Simulation summary

- HfTa5Mo6 in Immm, dilute Nb impurity: r²SCAN heat of solution of Nb -0.45 eV, heat of solution of Nb at saturation -0.34 eV, change of volume by one atom of Nb -2.7 Å³
- Zr3Te in I-4: r2SCAN+rVV10 elongation of the equilibrium shape 1, flatness of the equilibrium shape 1.106, share of the equilibrium shape on its main form of face 27 %, mean surface energy of the equilibrium shape 1.58 J/m², formation energy of a 5 nm particle -0.323 eV per atom, sphericity of the equilibrium shape 0.97
- Y3CuSn2 in Pnma: r2SCAN+rVV10 bulk modulus 70 GPa
- CuNi2O4 in P-1: r²SCAN density 5.88 g/cm³, energy above competing phases 74 meV/atom, cohesive energy 4.44 eV/atom, states at Fermi level 0.20 per eV per atom
- MnTaNbO6 in P21212: HSE06 calculated band gap 3.82 eV
- cubic sodium tungsten bronze (NaWO3), (100) slab: r²SCAN adsorption energy of F by r2SCAN -2.505 eV
- distrontium iridium tetroxide in Pbam, neutral V(O), O-rich limit: r²SCAN defect formation energy 3.78 eV
- lead sesquioxide in P21/c, (100) slab: DD-RSH-CAM, as a correction to r2SCAN electron affinity by DD-RSH-CAM 3.67 eV, ionisation energy by DD-RSH-CAM at the most stable face 6.19 eV
- Mg2B in P-3m1: r²SCAN bulk modulus 68 GPa
- Sc3SbTe3 in I4132: r2SCAN+rVV10 bulk modulus 49 GPa
- Li3Mg5PbSb3 in R3m: r2SCAN+rVV10 flatness of the equilibrium shape 1
- Sn2Te2Se in R-3m: r2SCAN+rVV10 net moment 0.00 μB per atom